r2SCAN predicts that Cu4Hg4As3P (No. 107) has an atomic volume of 18.3 Å3/atom. PBEsol predicts that Cr7Ge (No. 200) (remark: without LO-TO splitting) has an ω_max(Γ) of 325 1/cm. PBEsol predicts that PdRhO2 delafossite (remark: doubtful: two programs disagree under PBEsol) has a ħω_p (directional average) of 3.301 eV and a (ρλ)_c of 2057 10⁻¹⁶ Ω m². PET-OMAD-S (machine-learned potential) predicts that AgAuYSc (No. 216) has a ΔHf of -0.57 eV/atom. r2SCAN predicts that Ga4AlNAs4 (R3m) has a calculated density of 5.054 g/cc, a mean nearest-neighbour (NN) spacing of 2.287 Å, a unit cell dimension a of 3.873 Å, a unit-cell parameter c of 47.00 Å and a mean bond length between the N site and its 4 nearest neighbours of 2.187 Å. HSE06+D3(BJ) predicts that InBiSb2S6 (No. 160) (remark: without LO-TO splitting) has an ω_max(Γ) of 302 1/cm. TPSS predicts that ScY3C2S2 (No. 156) has a DOS within ~0.2 eV of EF of 0.041 states/eV per atom. vdW-DF3-opt2 gives CdCu2GeSe3Te (No. 8) a ΔHf of -0.24 eV/atom. PBEsol predicts that Mg2HfPt3 (P4/mmm) has an atomic volume of 16.4 Å3/atom. r2SCAN+D3(BJ)-ATM predicts that Re3S5Se (P3m1) has an atomic volume of 18.8 Å3/atom. HSE06 gives SnCuRh2 (No. 139) a DOS within ~0.4 eV of EF of 0.284 states/eV per atom. r2SCAN predicts that CuAlSTe (I212121) (remark: doubtful) has a low-frequency dielectric constant of 9.4.